## bare (0001)-oriented cobalt surface, surface Co atom (bonded to 9 Co, and to I of the adsorbate; level with the adsorbate-free surface's top heavy atom; one of 3 alike) beside reacted HI (split into I (on Co) and H (on Co)), 1.19 nm⁻² coverage
PBEsol ΔSCF on r2SCAN+rVV10 geometries results
remark: its lab check passed, but had no case like this; other products may be lower; about the mean of a spin-split line
binding energy offset of the cobalt 2p3/2 photoemission peak from the substrate's own peak: -0.20 eV

## bare (111)-oriented iridium surface, Co atom (in C11H10Co2O5; bonded to 4 C and Co, and to Ir of the surface) of the adsorbed product of the step CCTBA → CO* + C11H10Co2O5* (CCTBA dissociates at its Co-C bond), 0.98 nm⁻² coverage
PBEsol ΔSCF on r2SCAN+rVV10 geometries results
remark: not checked against measurements; the product may have lower forms; less sure for a transition metal in a compound
core-level Co 2p3/2 binding-energy shift (relative to Co bonded to 5 C and Co in gaseous CCTBA, after adding the adsorbate-free surface's work function): -2.54 eV